rhombohedral Zr₈O₂N₇ (R3̄m, rhombohedral) was studied in r²SCAN, where its E_form equals -2.06 eV atom⁻¹.

cubic IrAgO₃ (Pn3̄, cubic) was studied in r²SCAN, where its E_form equals -0.55 eV atom⁻¹.

Within r2SCAN+rVV10, rhombohedral Nb₂MoO₁₄S₂ (R3̄, rhombohedral) is found to have an E_form of -2.07 eV atom⁻¹.

trigonal B₁₆C₉N₁₃ (P3̄, trigonal) was studied in r²SCAN, where its E_form equals -0.89 eV atom⁻¹.

Th2Ni17-type Co₁₇Y₂ was studied in r²SCAN, where its E_form equals -0.07 eV atom⁻¹.

tetragonal Al₄PtMg₇Cu₄Se₁₆ (P4̄, tetragonal) was studied in r²SCAN, where its E_form equals -0.97 eV atom⁻¹.

Within r²SCAN, tetragonal ScB₂C (P4₂/mbc, tetragonal) is found to have an E_form of -0.65 eV atom⁻¹.

cubic Pt₄Pd₃IrSi₄ (P4̄3m, cubic) was studied in OFR2, where its E_form equals -0.69 eV atom⁻¹.

Within r²SCAN, Sc4Hf3ZrFe16 (P-43m) is found to have an E_form of -0.22 eV atom⁻¹.

Within r²SCAN, triclinic Mn₄MgN₅ (P1, triclinic) is found to have an E_form of -0.52 eV atom⁻¹.

Within r²SCAN, trigonal Sn₂TaTi₂C₂ (P3̄m1, trigonal) is found to have an E_form of -0.65 eV atom⁻¹.

Nb3Te2Br4 (C2/m) was studied in r2SCAN+D4, where its E_form equals -0.90 eV atom⁻¹.

tetragonal BiTaTi (P4/nmm, tetragonal) was studied in r²SCAN, where its E_form equals -0.12 eV atom⁻¹.

Within r²SCAN, orthorhombic Al₂CdCsP₃ (Ama2, orthorhombic) is found to have an E_form of -0.61 eV atom⁻¹.

monoclinic Mg₆Ca₁₅Sb₄As₂S₁₂ (C2/m, monoclinic) was studied in r2SCAN+rVV10, where its E_form equals -1.82 eV atom⁻¹.

trigonal InSbSe (P3m1, trigonal) was studied in r2SCANh, where its E_form equals -0.47 eV atom⁻¹.

rhombohedral GeSi₄As (R3̄m, rhombohedral) was studied in r2SCAN+D4, where its E_form equals 0.05 eV atom⁻¹.

monoclinic Ba₂Sr₃O₉ (C2, monoclinic) was studied in r²SCAN, where its E_form equals -2.19 eV atom⁻¹.

Within r²SCAN, rhombohedral HfSc₁₅O₂₄ (R3̄, rhombohedral) is found to have an E_form of -3.81 eV atom⁻¹.

Within r2SCAN+rVV10, monoclinic GaInMg₂I₆ (P2₁/m, monoclinic) is found to have an E_form of -0.88 eV atom⁻¹.

tetragonal TaB (I4₁/amd, tetragonal) was studied in r²SCAN, where its E_form equals -0.86 eV atom⁻¹.

Li2IrAl2 (R-3m) was studied in r²SCAN, where its E_form equals -0.62 eV atom⁻¹.

Within r²SCAN, tetragonal CaN₂ (I4/mmm, tetragonal) (nonmagnetic calculation) is found to have an E_form of -0.62 eV atom⁻¹.

Within r²SCAN, tetragonal AuLiK (P4/nmm, tetragonal) is found to have an E_form of -0.30 eV atom⁻¹.

tetragonal AlGa₂Zr (P4/mmm, tetragonal) was studied in r²SCAN, where its E_form equals -0.48 eV atom⁻¹.

Within r²SCAN, Li3Zr6N2 (P-3m1) (no spin) is found to have an E_form of -0.52 eV atom⁻¹.

Within r2SCAN+U, triclinic W₄Mg₃O₁₆ (P1, triclinic) is found to have an E_form of -2.28 eV atom⁻¹.

Li2Ba2SrCaSi2N6 (C2/c) was studied in r²SCAN, where its E_form equals -1.11 eV atom⁻¹.

tetragonal ZnAgTlSiS₄ (I4̄, tetragonal) was studied in r2SCAN+rVV10, where its E_form equals -0.64 eV atom⁻¹.

Within revTPSS, cubic Zn₅Be₁₆Pd₃ (P4̄3m, cubic) is found to have an E_form of -0.25 eV atom⁻¹.

Within r²SCAN, orthorhombic Ga₃IrTa₆ (Amm2, orthorhombic) is found to have an E_form of -0.30 eV atom⁻¹.

Within r²SCAN, monoclinic Ti₅Gd₇O₂₀ (Pm, monoclinic) is found to have an E_form of -3.58 eV atom⁻¹.